DFT results

PBE0-D3(BJ) predicts that gaseous Fe(OAc)3 has a Fe-O distance (centre to ligand) of 2.041 Å, an intrinsic atomic orbital charge on the central Fe of 1.83 e and a Bader charge on the central Fe of 1.93 e.

ωB97X-D3(BJ) gives gaseous FeOBr⁺ (quintet, cation of: bromooxoiron) a Fe-O distance of 1.559 Å, a Fe-Br distance of 2.161 Å and a Br-Fe-O angle of 107 degrees.